DFT results

DFT (r2SCAN) predicts that a near-interfacial Al atom occupying one Si site in a stack of SiO₂ on the polar planes of 4H-SiC (5.9 Å deep in 4H-SiC, interface 1, Si-face (0001) 4H-SiC/SiO₂) (remark: one site in one model; the same calculation in HSE06 missed its lab check) has a transition level above valence band of 4H-SiC (0/-1) of 0.28 eV.